First-principles data

crystal & space group & case & theory & remark & log₁₀[Φ/(atoms m⁻¹ s⁻¹)] at 100 °C & log₁₀[Φ/(atoms m⁻¹ s⁻¹)] at 400 °C & log₁₀[Φ/(atoms m⁻¹ s⁻¹)] at 800 °C \\
\hline
NiSi & Pnma & P migration by the interstitial mechanism, at rest P takes a site of Si and pushes that atom out, in the fastest direction, along [010], under 1 bar of P2, as if the solution stayed dilute and no compound formed & PBEsol + harmonic transition-state theory on rescaled r²SCAN geometries and vibrations & not checked against measurements; the lowest interstitial has a host atom off its site, which may take a high barrier to reach; in the undisturbed crystal it would dissolve less, bind to vacancies much more strongly and perhaps move faster; one saddle of the network is mostly a move of host atoms, with an assumed prefactor; reaching this path from the most stable site may cost more & -22.1 & -4.7 & 3.5 \\
NiSi2 & Fm-3m & F migration by the interstitial mechanism, under 1 bar each of HF and H2, as if the solution stayed dilute and no compound formed & RPBE + harmonic transition-state theory on rescaled r²SCAN geometries and vibrations & not checked against measurements & -28.9 & -7.9 & 1.9 \\
TaN & P-6m2 & Cl migration by the interstitial mechanism, at rest Cl takes a site of N and pushes that atom out, in the fastest direction, along [001], under 1 bar each of HCl and H2, as if the solution stayed dilute and no compound formed & r²SCAN+rVV10 + harmonic transition-state theory on rescaled r²SCAN geometries and vibrations & not checked against measurements; the small cell strains the interstitial, raising its energy; the small cell strains the saddle, raising its energy; a lower path may have been missed; reaching this path from the most stable site may cost more & -174.1 & -88.9 & -49.4 \\
dititanium nitride & P4$_{2}$/mnm & bromine interstitial migration, parallel to [001] (fastest direction), Br$_{2}$ pressure of 1 bar, dilute-solution approximation, ignoring compound precipitation & r²SCAN + harmonic transition-state theory & not checked against measurements; the small cell strains the saddle, raising its energy; one saddle of the network is mostly a move of host atoms, with an assumed prefactor; rough, as the barrier is comparable to kT & -37.2 & -13.2 & -2.0 \\
pentatitanium trisilicide & P6$_{3}$/mcm & bromine interstitial migration, fastest direction: [001], at 1 bar HBr and 1 bar H$_{2}$, dilute limit, compound formation neglected & r²SCAN+rVV10 + harmonic transition-state theory on rescaled r²SCAN geometries and vibrations & not checked against measurements; one saddle of the network is mostly a move of host atoms, with an assumed prefactor & -24.1 & -6.2 & 2.1 \\
trinickel aluminide & Pm$\bar{3}$m & iodine interstitial migration, lowest-energy state has I occupying an Al site with that Al displaced, partial pressures of HI and H$_{2}$ both 1 bar, assuming dilute solution and no compound & r²SCAN+rVV10 + harmonic transition-state theory on rescaled r²SCAN geometries and vibrations & not checked against measurements; run without spin, though r2SCAN would give the crystal moments; the lowest interstitial has a host atom off its site, which may take a high barrier to reach; in the undisturbed crystal it would dissolve less, bind to vacancies much more strongly and perhaps move faster; the small cell strains the interstitial, raising its energy; the small cell strains the saddle, raising its energy; one saddle of the network is mostly a move of host atoms, with an assumed prefactor; reaching this path from the most stable site may cost more & -88.8 & -41.7 & -19.9 \\